Task: estimate the DD-PBE0 on HSE06 geometries result for a defect pair of a Zn substitutional on Al and a Si substitutional on Al (Zn$_{Al}$–Si$_{Al}$) in wurtzite aluminium nitride (charge +1, spin 1/2, about C1 symmetry, nucleus: Al with 4 N at 1.87 to 1.91 Å, 1.91 Å from the atom with the most spin) (remark: the isotropic part lacks core polarization).
Answer: isotropic hyperfine parameter a for ²⁷Al -22.8 MHz and ²⁷Al anisotropic hyperfine constant b (A∥ = a + 2b) 0.88 MHz

Task: estimate the HSE06 result for Mg on Al's site next to N on O's site in α-Al2O3 (space group R-3c) (charge +1, spin 1/2, about C1 symmetry, nucleus: Al with 5 O at 1.86 to 1.96 Å and 1 N at 2.06 Å, 2.06 Å from the atom with the most spin) (remark: the isotropic part lacks core polarization).
Answer: isotropic hyperfine parameter a for ²⁷Al -17.0 MHz and ²⁷Al anisotropic hyperfine constant b (A∥ = a + 2b) 1.30 MHz